First-principles data

| formula | symmetry | case | functional | result |
|---|---|---|---|---|
| Al3As2Sb | Imm2 | - | PET-OMat-S (machine-learned potential) | lowest ω_opt(Γ) (< 0 if imaginary) 74.93 cm⁻¹; average κL at 300 K 35.74 W/(m·K); orientation-averaged phonon thermal conductivity at 300 K for isotopically pure material 36.29 W/(m·K) |
| AgHg2GaTe4 | I-42m | -2.4% biaxial strain in the (001) plane | HSEsol | volume 31 Å³ per atom |
| TaNi2Al3 | P4/mmm, tetragonal | - | vdW-DF | volume 14 Å³ per atom |
| Ti4Mo3Pt | Pmmm, orthorhombic | - | DFT-PBEsol | volume 15 Å³ per atom |